Within rev-vdW-DF2//r2SCAN+rVV10, a neutral N atom on Si's site in hydrogen-covered silicon (001)-2×1 surface with its in-plane lattice parameter changed by −1.5% (2.29 nm² surface cell) (remark: r2SCAN+rVV10 missed its lab check) is found to have a 9th-layer-to-top-layer segregation energy with that site's H lost as gas-phase ½ H2, negative meaning favourable of -1.38 eV.